formula  system  functional  remark  total energy minus that of the AbbA BccB stacking sequence [meV per unit cell]  interlayer separation measured between the facing planes of atoms [Å]  electrostatic potential difference (vacuum above minus vacuum below) [mV]
bilayer of GaSe-type GaInTe2 (Te-Ga-In-Te from the bottom) midway between AbbA BccB and AbbA CaaC stacking  stacking sequence read from the bottom up, capital letters denote anions  r2SCAN+rVV10  not checked against measurements  21.46  3.616  -233.1